orthorhombic ordered Ta₀.₅Nb₁.₅C (space group Pmn2₁, No. 31), (010) face, 10.9 Å slab; PET-OMat-S (machine-learned potential); surface energy: 2.8 J/m2
CaH4O2Br2 (space group C2/m); GGA-PBEsol; volume: 18 Å³/atom
TaWSi, (010) film, about 9 Å thick ({100} on the underlying tetragonal axes), with Nb for the outermost Ta; r²SCAN; work function: 3.8 eV
trigonal Cd₃S₂Te (space group P3m1, No. 156), neutral cadmium on the tellurium site (Cd_Te), 24-atom supercell; mBEEF; calculated gap between filled and empty levels: 0.000 eV
V5Mo3 (space group P4/mmm), (110) surface, 10.7 Å film; HISS; work function: 4.8 eV
pyrite-type SnO2 (space group Pa-3), Lu substituting for Sn, 1 in 8; GGA-PBEsol; substitution energy: -3.0 eV
monoclinic CdZnAg₂Sc₄ (space group C2/m, No. 12); DFT-LDA (remark: doubtful: it includes the strain energy of another functional's geometry); energy of formation: -0.3 eV/atom
orthorhombic PdPt₃Ca₂Si₄ (space group C222, No. 21); TPSS; density of states within about 0.4 eV of the Fermi level: 0.423 states/eV per atom
orthorhombic ordered Rb₀.₅Li₀.₅Br (space group Immm, No. 71), (100) face, 4.3 Å slab; PBEsol+D3; ionization energy: 6.2 eV
tetragonal Ag₄Pt (space group I4/m, No. 87); HSE; energy of formation: 0.0 eV/atom
monoclinic AuRh₂Mg₈ (space group C2/m, No. 12), (001) face, 18.5 Å slab; HSE; density of states within about 0.2 eV of the Fermi level: 0.353 states/eV per atom
triclinic Au₂Al₁₀Mn (space group P1, No. 1), small pair separation; HSE; density of states within about 0.4 eV of the Fermi level: 0.309 states/eV per atom; spin polarisation near the Fermi level: -20.56 %; net spin moment of the cell: 2.841 μB; largest spin moment on one atom: 3.494 μB